Simulation summary

Task: estimate the MACE-MPA-0 (machine-learned potential) result for GeSi2O6 (C2) (under uniaxial strain of +1.2% in the [001] direction).
Answer: volume 13.7 Å^3/atom

Q: What does PBEsol give for Ga2ScBN4 (Cm)?
A: The volume is 10.5 Å^3/atom.

Q: What does GFN1-xTB (tight binding) give for tungsten trisulfide (Pm-3m) ((111) plane strained biaxially by -1.2%)?
A: The volume is 25.2 Å^3/atom.

Q: What does PBEsol give for Bi2RuAlO6 (Fm-3m) (remark: doubtful)?
A: The net magnetization is 0.06 μ_B/atom.

Q: What does RPBE give for cubic zirconium dioxide (under 3 GPa)?
A: The electron effective mass m* is 0.79 m_e.

Q: What does WC give for a free-standing 2D crystal of In2Ga2Se3Te (+0.75% equibiaxial in-plane strain) (remark: doubtful)?
A: The E_vac − E_VBM is 5.21 eV.

Task: estimate the PBE+D3(BJ) result for chalcopyrite CdGeAs2 (I-42d).
Answer: volume 25.2 Å^3/atom

Q: What does PBEsol give for La3InC (Pm-3m)?
A: The volume is 27.6 Å^3/atom.

Task: estimate the PBE result for CdZnSn2O6 (R3) (+0.5% biaxial strain in the (0001) plane).
Answer: hole effective mass (harmonic mean over directions) 2.856 m_e, energy relative to the unstrained structure 0.443 meV per atom and mean in-plane normal stress in the tension-positive convention 1.526 GPa

Q: What does PBE give for Sr2ZrRuO6 (I4/m) (uniaxially strained by +1.5% along [100], zero transverse strain)?
A: The net magnetization is 0.20 μ_B/atom.

Task: estimate the PBE result for InGa3Sb4 (P3m1).
Answer: bulk modulus 42 GPa

Task: estimate the PBEsol result for L12 Pd3Sn (Pm-3m) (-0.5% uniaxial strain along [111]).
Answer: energy relative to the unstrained structure 0.354 meV per atom and uniaxial tensile stress (negative in compression) -1.099 GPa

Q: What does revPBE give for a sheet of FeAlO2Cl2 (remark: not the ground state)?
A: The D(E) averaged from about 0.2 eV below to about 0.2 eV above E_F is 0.249 states/eV per atom, the spin polarization around the Fermi energy is -12.77 % and the highest spin moment of any atom is 3.615 μ_B.

Task: estimate the revPBE result for Ag2CaO2 (C2/c) (remark: without LO-TO splitting).
Answer: highest Γ-point phonon frequency 495 1/cm

Task: estimate the PET-OMAD-S (machine-learned potential) result for Sb4Te3Se3 (Cm).
Answer: volume 28.9 Å^3/atom

Task: estimate the rev-vdW-DF2 result for SnZnS2 (P-6m2).
Answer: electron effective mass m* 0.67 m_e